Simulation summary

- TmBO3 (No. 40): r²SCAN theoretical density 6.68 g cm⁻³, energy above the convex hull of competing phases 86 meV/atom
- B3O3N (No. 176): GGA-PBE atomic volume 7.0 A^3/atom
- Tl7O2F3 (No. 8): r²SCAN+rVV10 heat of formation -1.22 eV atom⁻¹
- Ni5TiO2F10 (No. 113): r²SCAN+U largest atom-resolved magnetic moment 1.75 Bohr magnetons, Js 0.00 T, energy of the lowest non-ferromagnetic order relative to the ferromagnetic state -15 meV per magnetic atom